Computed values

[DFT-r2SCAN] Sr2AuGe [P21/m, monoclinic]: plasma energy = 2.46 eV, √⟨v_F²⟩ = 3.49 ×10⁵ m/s, ρ_0 × λ = 30.2 ×10⁻¹⁶ Ω m², ω_p,min = 1.44 eV, plasma frequency along the direction where it is highest = 3.42 eV, ρ × λ (best axis) = 16.4 ×10⁻¹⁶ Ω m²
[DFT-r2SCAN] Zr2Ni3Al9 [C2/c, monoclinic]: plasma energy = 2.17 eV, √⟨v_F²⟩ = 2.68 ×10⁵ m/s, ρ_0 × λ = 30.6 ×10⁻¹⁶ Ω m², ω_p,min = 1.66 eV, plasma frequency along the direction where it is highest = 2.72 eV, ρ × λ (best axis) = 20.1 ×10⁻¹⁶ Ω m²
[DFT-r2SCAN] η-Mo3Fe3N: plasma energy = 2.23 eV, √⟨v_F²⟩ = 1.72 ×10⁵ m/s, ρ_0 × λ = 19.3 ×10⁻¹⁶ Ω m², current spin polarization = -33 %
[DFT-r2SCAN] Y2Sc3Si4 [Pnma, orthorhombic]: plasma energy = 1.62 eV, √⟨v_F²⟩ = 1.60 ×10⁵ m/s, ρ_0 × λ = 33.5 ×10⁻¹⁶ Ω m², ω_p,min = 1.24 eV, plasma frequency along the direction where it is highest = 1.98 eV, ρ × λ (best axis) = 23.1 ×10⁻¹⁶ Ω m²
[DFT-r2SCAN] MgZr2Se4 [P2/m, monoclinic]: plasma energy = 3.36 eV, √⟨v_F²⟩ = 5.00 ×10⁵ m/s, ρ_0 × λ = 23.3 ×10⁻¹⁶ Ω m², ω_p,min = 1.26 eV, plasma frequency along the direction where it is highest = 4.48 eV, ρ × λ (best axis) = 13.9 ×10⁻¹⁶ Ω m²
[r2SCAN+rVV10] Sr8NiPd2 [C2/m, monoclinic]: plasma energy = 1.89 eV, √⟨v_F²⟩ = 3.14 ×10⁵ m/s, ρ_0 × λ = 47.0 ×10⁻¹⁶ Ω m², ω_p,min = 1.58 eV, plasma frequency along the direction where it is highest = 2.26 eV, ρ × λ (best axis) = 35.8 ×10⁻¹⁶ Ω m²
[DFT-r2SCAN] Sc2AsTe [R3m, rhombohedral]: plasma energy = 2.88 eV, √⟨v_F²⟩ = 3.54 ×10⁵ m/s, ρ_0 × λ = 21.9 ×10⁻¹⁶ Ω m², ω_p,min = 1.36 eV, plasma frequency along the direction where it is highest = 3.39 eV, ρ × λ (best axis) = 16.2 ×10⁻¹⁶ Ω m²
[DFT-r2SCAN] Y2IrGa6 [C2/m, monoclinic]: plasma energy = 3.46 eV, √⟨v_F²⟩ = 4.54 ×10⁵ m/s, ρ_0 × λ = 19.9 ×10⁻¹⁶ Ω m², ω_p,min = 3.22 eV, plasma frequency along the direction where it is highest = 3.88 eV, ρ × λ (best axis) = 15.7 ×10⁻¹⁶ Ω m²